orthorhombic Cs₂Li₃GaSe₄ (cesium lithium gallium selenide) in Ibam / r2SCAN+rVV10 / mean Bader basin volume (Cs) 36.8 Å³ / mean Bader basin volume (Li) 3.7 Å³ / mean Bader basin volume (Ga) 14.3 Å³ / mean Bader basin volume (Se) 40.4 Å³
tetragonal Sc-Mn-Al compound Sc₂MnAl in P4/mmm / r²SCAN / formation energy -0.29 eV per atom
monoclinic Na₃Pu₂HfSe₆ (sodium plutonium hafnium selenide) in C2/m / r2SCAN+rVV10 / electrons per atom (filled shells, Pu 6d) 2.0 / electrons per atom (filled shells, Pu 5f) 5.5 / band centre from the Fermi level (filled shells, Pu 5f) -0.95 eV / electrons per atom (filled shells, Hf 5d) 2.6 / electrons per atom (filled shells, Se 4p) 4.7 / band centre from the Fermi level (filled shells, Se 4p) -3.79 eV
Al₅CuS₈ thiospinel / r²SCAN / field gradient Vzz (Cu) 0.00 ×10²¹ V/m²
triclinic MnKPO₄ in P-1 / r2SCAN+U / mean Bader basin volume (K) 20.5 Å³ / mean Bader basin volume (Mn) 12.4 Å³ / mean Bader basin volume (P) 2.8 Å³ / mean Bader basin volume (O) 17.3 Å³
Ta2RhPd in I4/mmm / r²SCAN / colour CIELAB (L*) 84 / colour CIELAB (a*) -4 / colour CIELAB (b*) 9 / colour CIELAB (C*) 10
tetragonal Sr-Ag-Zn-Ga compound Sr₂Ag₄ZnGa₃ in P-4m2 / r²SCAN / unscreened plasma energy of free electrons 5.23 eV / least unscreened plasma energy over polarisations 4.44 eV / lowest plasmon 10.03 eV / plasmonic quality −ε1/ε2 at 633 nm 1.2 / sunlight absorbed by an opaque piece 26 % / daylight through a 10 nm film 34 %
tetragonal W-Ni-Rh-Pt compound WNiRhPt in I-4m2 / r²SCAN / permittivity at 633 nm (ε1) 12 / permittivity at 633 nm (ε2) 37
trigonal Rb₂K₆Au₂O (rubidium potassium gold oxide) in P-31m / r²SCAN / states at Fermi level with spin-orbit coupling 0.49 per eV per atom
tetragonal Mg-Nb-Pt compound MgNb₂Pt₉ in P4/mmm / r²SCAN / states at the Fermi level 0.20 per eV per atom
tetragonal Ni-Ir compound NiIr₈ in I4/mmm / r²SCAN / nearest neighbours (Ir–Ir) 2.69 Å / nearest neighbours (Ni–Ir) 2.69 Å
Pm6UO12 in R-3 / r2SCAN shifted to the HSE06 gap / refractive index at 589 nm (across c) 2.04 / refractive index at 589 nm (along c) 1.99
Ca2PuO5 in C2/c / r²SCAN / magnetic moment 0.00 μB per atom
monoclinic Tb(SO₄)F·H₂O in P2₁/c / r²SCAN / distance to the next valence band 0.00 eV
BaSr2Au2 in P21/m / r²SCAN / bulk modulus 28 GPa
monoclinic Nb₂WSe₆ (niobium tungsten selenide) in C2/m / HSE / calculated band gap 0.00 eV